Calculated properties

Calculations on the (11-20) surface of WMo2CrN4 (P-6m2) (4.2 Å film) with r²SCAN yield a vacuum work function of 4.15 eV.
With r²SCAN, we obtain for the (010) surface plane of La3Co2Ge4 (C2/m, monoclinic) (4.2 Å slab) a vacuum work function of 2.92 eV.
Calculations on the (110) surface plane of CoCu3Al4 (P4/mmm, tetragonal) (8.2 Å slab) with r²SCAN yield a vacuum work function of 4.70 eV.
Calculations on the (001) surface plane of CrPd3Au (C2/c, monoclinic) (9.0 Å slab) with r²SCAN (remark: not the ground state) yield a vacuum work function of 4.89 eV.
Calculations on vanadium substituting for Sn in a sheet of TiSn2S6 (12.5% V-doped) with LDA yield a vacuum work function of 6.38 eV.
With r²SCAN, we obtain for the (100) surface plane of Sc3Se2S (Immm, orthorhombic) (3.7 Å slab) a vacuum work function of 3.19 eV.
Calculations on the (100) surface plane of AgAl (P4/mmm, tetragonal) (12.8 Å slab) with HSE06 yield a vacuum work function of 4.11 eV.
Calculations on the (100) surface plane of Pd2AuGa2 (P4/mbm, tetragonal) (10.7 Å slab) with PBEsol yield a vacuum work function of 4.90 eV.
With LDA, we obtain for the (001) surface plane of IrSbAs (P21/c, monoclinic) (14.7 Å slab) a vacuum work function of 4.88 eV.
Calculations on the (101) surface of Sc2Cu2Sn (P4/mbm) (6.2 Å film) with PBEsol yield a vacuum work function of 3.53 eV.
With r2SCAN+rVV10, we obtain for the (110) surface plane of Mo2RhNi (Pmmm, orthorhombic) (6.6 Å slab) a vacuum work function of 5.05 eV.
With HSE06, we obtain for the (110) surface plane of Sc5Ag4In (P4/mmm, tetragonal) (7.2 Å slab) a vacuum work function of 3.63 eV.